DFT results

r2SCAN molecular dynamics gives a recoiling Ga atom in GaP (space group F-43m) (bonded to 4 P, 144-atom cell at 0 K, kicked along [-1 -0.72 0.65], 11° from pointing at a bonded neighbour, on a line that passes 0.5 Å from the P atom 2.3 Å ahead, one trajectory after a recoil of 17.2 eV) a PKA kinetic energy at t = 59.14 fs of 1.24 eV, a PKA kinetic energy at t = 85.96 fs of 0.81 eV, a PKA kinetic energy at t = 131.19 fs of 0.08 eV, a PKA kinetic energy at t = 197.68 fs of 0.57 eV, a PKA kinetic energy at t = 290.87 fs of 0.80 eV and a PKA kinetic energy at t = 436.85 fs of 0.13 eV.